Simulation summary

HgCd$_4$SeTe$_4$ [R3m, rhombohedral]
functional: DFT-r2SCAN
remark: without LO-TO splitting
highest optical phonon frequency at Γ: 181 cm-1